Computed values

Formula & System & Theory & Remark & Mean optical permittivity \\
\hline
polar orthorhombic (Pca21) Hf0.5Zr0.5O2 with Yb on 12.5% of the cation sites and compensating vacancies on 3.12% of the O sites & unstressed, disorder represented by a single Hf14Zr14Yb4O62 quasirandom cell & LDA & not checked against measurements & 5.15 \\
P21/c Hf0.5Zr0.5O2 with 3.12% of the cations replaced by Co, charge-balanced by O vacancies at 1.56% site concentration & unstressed, disorder represented by a single Zr16Hf15CoO63 quasirandom cell & r²SCAN & not checked against measurements & 4.69 \\
P21/c ZrO2 co-doped with 6.25% La and 6.25% Al on the cation sublattice, charge-compensated by vacancies on 3.12% of O sites & unstressed, disorder represented by a single Zr28La2Al2O62 quasirandom cell & LDA & not checked against measurements & 5.16 \\
ZrO2:Si (P21/c monoclinic, Si on 6.25% of cation sites) with the dopants filling neighbouring cation layers in turn, the layers normal to the b axis of the polar phase & supercell of Zr30Si2O64, σ_ij = 0 for all components & LDA & not checked against measurements & 5.18 \\
P42/nmc tetragonal ZrO2, Ga on 6.25% of cation sites, compensating O vacancies on 1.56% of O sites & epitaxially strained to the (001) plane of the polar phase at -3% biaxial strain, in its own lowest-energy orientation, single Zr30Ga2O63 SQS & r²SCAN & not checked against measurements & 4.98 \\
P42/nmc tetragonal ZrO2, Er on 18.8% of cation sites, compensating O vacancies on 4.69% of O sites & unstressed, disorder represented by a single Zr26Er6O61 quasirandom cell & HSE & not checked against measurements; the tetragonal cell is distorted, and is tetragonal only on average; nearer to cubic than to tetragonal & 4.52 \\
polar orthorhombic (Pca21) Hf0.5Zr0.5O2 with Sc on 12.5% of the cation sites and compensating vacancies on 3.12% of the O sites & unstressed, disorder represented by a single Hf14Zr14Sc4O62 quasirandom cell & GGA-PBEsol & not checked against measurements & 5.23 \\
monoclinic (P21/c) HfO2 with Be on 9.38% of the cation sites and compensating vacancies on 4.69% of the O sites & stress-free, one quasi-random Hf29Be3O61 cell & LDA & not checked against measurements & 4.72 \\